Simulation summary

r2SCAN run on PdAl [P213], aluminum self-interstitial (Al_i) (remark: not checked against measurements; its lowest form is Al on Pd's site plus Pd interstitial) finished: volume of migration = -1.6 Å3, effective attempt frequency ν* from the Vineyard formula = 5.5 THz